First-principles data

[DFT-HSE06] In2SnBr2I4 in No. 12: density = 4.539 g cm⁻³, nearest-neighbor distance averaged over all atoms = 2.851 angstrom, a-axis length = 13.24 angstrom, b = 8.185 angstrom, cell length c = 8.853 angstrom, ∠(a, c) of the conventional cell = 129.2 °
[r2SCAN+D3(BJ)] InSeCl7 in P1: density = 2.900 g cm⁻³, nearest-neighbor distance averaged over all atoms = 2.277 angstrom, a-axis length = 6.397 angstrom, b = 8.302 angstrom, cell length c = 9.874 angstrom, mean bond length between the In site and its 4 nearest neighbours = 2.376 angstrom
[DFT-r2SCAN] Pb2RuTaO6 in P4/mmm: density = 10.14 g cm⁻³, nearest-neighbor distance averaged over all atoms = 2.128 angstrom, a-axis length = 4.022 angstrom, cell length c = 8.021 angstrom, mean bond length between the Ru site and its 6 nearest neighbours = 2.024 angstrom
[DFT-r2SCAN] In4B3P6Sb in R3m: density = 4.616 g cm⁻³, nearest-neighbor distance averaged over all atoms = 2.266 angstrom, a-axis length = 3.841 angstrom, cell length c = 67.53 angstrom, mean bond length between the B site and its 4 nearest neighbours = 2.246 angstrom